Simulation summary

According to PBEsol+DMFT, trigonal WVS3Se (P3m1) has a largest local d moment surviving at long times in the paramagnet of 0.518 μB and a maximum equal-time d-shell moment of 1.849 μB.
According to PBEsol+DMFT, a monoclinic Ta3Mo(010) slab (P21/m) (slab thickness = 4.6 Å) has a largest local d moment surviving at long times in the paramagnet of 0.091 μB, a maximum equal-time d-shell moment of 1.748 μB and a QP mass enhancement of 1.026.
According to PBEsol+DMFT, a N_C center in hexagonal Nb4AuSiC2 (P-6m2) (1 out of 8) has a largest local d moment surviving at long times in the paramagnet of 0.105 μB and a maximum equal-time d-shell moment of 1.694 μB.
At the PBEsol+DMFT level, trigonal CsMnBiCl6 (P312) shows a largest local d moment surviving at long times in the paramagnet of 4.858 μB and a maximum equal-time d-shell moment of 4.872 μB.
At the PBEsol+DMFT level, gamma′-TiCo3 shows a largest local d moment surviving at long times in the paramagnet of 0.370 μB and a maximum equal-time d-shell moment of 1.616 μB.
At the PBEsol+DMFT level, orthorhombic MgRh2Si (Cmcm) shows a largest local d moment surviving at long times in the paramagnet of 0.055 μB, a maximum equal-time d-shell moment of 1.093 μB and a QP mass enhancement of 1.090.
At the PBEsol+DMFT level, a tetragonal Ir5CoAl4(110) slab (P4/mmm) (slab thickness = 4.2 Å) shows a largest local d moment surviving at long times in the paramagnet of 1.441 μB, a maximum equal-time d-shell moment of 1.843 μB and a QP mass enhancement of 2.891.
At the PBEsol+DMFT level, Sc substituting for Hf (next to 3 Al, 12 Mn and 1 Nb) in Hf2NbMn8Al (P3m1) (1 in 6) shows a largest local d moment surviving at long times in the paramagnet of 0.736 μB and a maximum equal-time d-shell moment of 2.152 μB.
According to PBEsol+DMFT, Sc-site vanadium (14-fold site) in monoclinic Sc4O (C2/c) (1 out of 24) has a largest local d moment surviving at long times in the paramagnet of 1.466 μB and a maximum equal-time d-shell moment of 2.437 μB.
According to PBEsol+DMFT, rhombohedral Mg2VIn3S8 (R-3m) has a largest local d moment surviving at long times in the paramagnet of 2.094 μB and a maximum equal-time d-shell moment of 2.397 μB.
At the PBEsol+DMFT level, tetragonal MnCoGa (I4mm) shows a largest local d moment surviving at long times in the paramagnet of 3.010 μB and a maximum equal-time d-shell moment of 3.289 μB.
At the PBEsol+DMFT level, a tetragonal CrCo5Ga4(101) slab (P4/mmm) (slab thickness = 8.3 Å) shows a largest local d moment surviving at long times in the paramagnet of 2.302 μB and a maximum equal-time d-shell moment of 2.947 μB.
At the PBEsol+DMFT level, a tetragonal Pt2Ni3(110) slab (I4/mmm) (slab thickness = 3.8 Å) shows a largest local d moment surviving at long times in the paramagnet of 0.667 μB, a maximum equal-time d-shell moment of 1.061 μB and a QP mass enhancement of 2.854.
According to PBEsol+DMFT, rhombohedral ScNiPt3Au (R3m) has a largest local d moment surviving at long times in the paramagnet of 0.233 μB, a maximum equal-time d-shell moment of 1.047 μB and a QP mass enhancement of 1.310.
At the PBEsol+DMFT level, monoclinic CoPdNi3 (Cm) shows a largest local d moment surviving at long times in the paramagnet of 1.575 μB, a maximum equal-time d-shell moment of 1.867 μB and a QP mass enhancement of 3.384.
At the PBEsol+DMFT level, Ti4AgAu5 (Cmmm) shows a largest local d moment surviving at long times in the paramagnet of 0.440 μB, a maximum equal-time d-shell moment of 1.706 μB and a QP mass enhancement of 1.404.
At the PBEsol+DMFT level, a tetragonal Rb3Mn2Br7(001) slab (I4/mmm) (slab thickness = 13.6 Å) (remark: not the ground state) shows a largest local d moment surviving at long times in the paramagnet of 4.862 μB and a maximum equal-time d-shell moment of 4.875 μB.
According to PBEsol+DMFT, monoclinic Ba3Zn2NiO6 (C2) has a largest local d moment surviving at long times in the paramagnet of 1.879 μB and a maximum equal-time d-shell moment of 1.915 μB.
According to PBEsol+DMFT, a Zn_Pt center (next to 4 Mn and 8 Pt) in tetragonal YMnPt6 (P4/mmm) (1 out of 24) has a largest local d moment surviving at long times in the paramagnet of 4.054 μB and a maximum equal-time d-shell moment of 4.144 μB.
According to PBEsol+DMFT, monoclinic CuSiO3 (P21/m) (remark: not the ground state) has a largest local d moment surviving at long times in the paramagnet of 0.858 μB and a maximum equal-time d-shell moment of 0.937 μB.
According to PBEsol+DMFT, a slab model of the (0001) surface of Fe2Al (roughly 10 Å in thickness, a {111} face of the cubic parent, outermost iron substituted with chromium) has a largest local d moment surviving at long times in the paramagnet of 4.412 μB and a maximum equal-time d-shell moment of 4.487 μB.
At the PBEsol+DMFT level, orthorhombic NbCo5PtAl (Amm2) shows a largest local d moment surviving at long times in the paramagnet of 0.734 μB, a maximum equal-time d-shell moment of 1.735 μB and a QP mass enhancement of 1.839.
According to PBEsol+DMFT, a Mn_Fe center in trigonal Ba3Fe2InO9 (P-3m1) (1 out of 4) has a largest local d moment surviving at long times in the paramagnet of 3.405 μB and a maximum equal-time d-shell moment of 3.611 μB.
At the PBEsol+DMFT level, a C_B center in hexagonal Fe7B3 (P63mc) (1 out of 12) shows a largest local d moment surviving at long times in the paramagnet of 0.894 μB and a maximum equal-time d-shell moment of 1.950 μB.
According to PBEsol+DMFT, the (110) surface of IrCoGe2 (P4/mmm) (4.1 Å film) has a largest local d moment surviving at long times in the paramagnet of 0.927 μB, a maximum equal-time d-shell moment of 1.580 μB and a QP mass enhancement of 2.331.
At the PBEsol+DMFT level, a neutral Ir_Al center in tetragonal Fe2Ir4GaAl (P4/mmm) (supercell of 32 atoms) shows a largest local d moment surviving at long times in the paramagnet of 2.877 μB and a maximum equal-time d-shell moment of 3.025 μB.
At the PBEsol+DMFT level, orthorhombic Ca2TiNi3As4 (C222) shows a largest local d moment surviving at long times in the paramagnet of 0.278 μB and a maximum equal-time d-shell moment of 1.660 μB.
According to PBEsol+DMFT, a Co_Ti center in monoclinic ZrTiTe4 (P2/m) (1 out of 4) has a largest local d moment surviving at long times in the paramagnet of 0.106 μB and a maximum equal-time d-shell moment of 1.539 μB.
At the PBEsol+DMFT level, a free-standing 2D crystal of orthorhombic VSe2 (Cmce) (1-layer-thick film) shows a largest local d moment surviving at long times in the paramagnet of 0.670 μB, a maximum equal-time d-shell moment of 1.888 μB and a QP mass enhancement of 1.748.
According to PBEsol+DMFT, a neutral Sn vacancy in CrRh2Sn (I4/mmm) (32-atom cell) has a largest local d moment surviving at long times in the paramagnet of 3.494 μB and a maximum equal-time d-shell moment of 3.737 μB.
According to PBEsol+DMFT, a B_C center (next to 3 Cr and 3 Hf) in trigonal Hf3CrAl2C2 (P3m1) (1 out of 8) has a largest local d moment surviving at long times in the paramagnet of 1.163 μB and a maximum equal-time d-shell moment of 2.302 μB.
At the PBEsol+DMFT level, an orthorhombic Fe2C(010) slab (Pbcm) (slab thickness = 9.7 Å) shows a largest local d moment surviving at long times in the paramagnet of 2.557 μB and a maximum equal-time d-shell moment of 2.788 μB.